Calculated properties

- huntite-type holmium aluminum borate, Zr on the Ho site (Zr_Ho): r²SCAN with HSE06 band edges zero-phonon line energy E_ZPL for capture of a hole by the defect with charge 0 4.72 eV, relaxation energy for hole capture in charge state 0 1.07 eV, mean phonon energy Eph for capture of a hole by the 0 charge state 87 meV, lower-bound estimate of the Huang–Rhys parameter S for hole trapping in charge state 0 12.3, classical hole capture barrier (q = 0) 3.12 eV, photoluminescence peak energy for radiative recombination of a valence-band hole with the defect in charge state 0 3.65 eV
- HgMg₃Se₄(100) (Pmn2₁, no. 31), top layer Mg₂Se₂, then MgHgSe₂, from the bulk band edges: HSE ionization potential (IP) 6.5 eV
- BiMgBa₂Sb (Cmc2₁, no. 36), O on the Bi site (O_Bi): r²SCAN+rVV10 with HSE06 band edges zero-phonon line energy E_ZPL for capture of a hole by the defect with charge 0 0.89 eV, relaxation energy for hole capture in charge state 0 0.33 eV, mean phonon energy Eph for capture of a hole by the 0 charge state 26 meV, lower-bound estimate of the Huang–Rhys parameter S for hole trapping in charge state 0 13.0, classical hole capture barrier (q = 0) 0.23 eV, photoluminescence peak energy for radiative recombination of a valence-band hole with the defect in charge state 0 0.55 eV
- Be₂Dy₂GeO₇(201) (P4̄2₁m, no. 113), top layer 2 O, then O, from the bulk band edges: HSE (remark: 4f levels left out) conduction band minimum below the vacuum level 1.2 eV
- AgP₁₅ (P1̄, no. 2): HSE calculated energy band gap of an isolated layer 1.84 eV
- C₂H₃O₇PU (P2₁/c, no. 14): r²SCAN+rVV10 1L electron affinity 4.58 eV, geometric thickness of one layer (without vdW radii) 9.03 Å, interlayer d-spacing of the bulk 6.78 Å, shortest interlayer contact 1.59 Å
- aluminum nitride, Ge–Ti complex (Ge_Al–Ti_Al): HSE (remark: shallow levels aren't counted) highest stable charge state q_max 2 e, lowest stable net charge -2 e
- Sr₃P₄ (Fdd2, no. 43), S on the P site (S_P), on the 16b lattice site at 0.09, 0.17, 0.99: HSE transition level ε(+/0) measured from the VBM 0.64 eV, transition level ε(+/0) measured down from the CBM 0.85 eV, transition level ε(0/-) measured from the VBM 0.90 eV, transition level ε(0/-) measured down from the CBM 0.60 eV
- InPtSc(101̄0) (P6̄2m, no. 189), top layer a half-occupied layer of InPtSc, then In: r²SCAN outward relaxation of surface In atoms relative to the slab center 0.25 Å, outward relaxation of surface Pt atoms relative to the slab center -0.25 Å, outward relaxation of surface Sc atoms relative to the slab center -0.47 Å
- wurtzite indium antimonide (P6₃mc, no. 186), Sn on the In site (Sn_In), at the allowed chemical potentials that minimize its formation energy: r²SCAN+rVV10 with HSE06 band edges defect formation energy with EF halfway between the VBM and CBM 0.17 eV
- Ca4As3 (Pbam), Ge on As's site, site 4f at 0 0.5 0.12: DD-RSH-CAM (remark: further charges may be stable) transition level ε(0/-) measured from the VBM 0.17 eV, transition level ε(0/-) measured down from the CBM 1.08 eV
- rubidium fluorosulfite(111̄) (P2₁/m, no. 11), top layer O, then SF, from the bulk band edges: r²SCAN conduction band minimum below the vacuum level 1.9 eV